Within DFT-PBE, a neutral In vacancy (site 5 of 5) in In5P2As2Sb in Cm (30-atom cell, from the pure elements) (remark: doubtful: it includes the strain energy of another functional's geometry) is found to have a formation energy of 0.53 eV.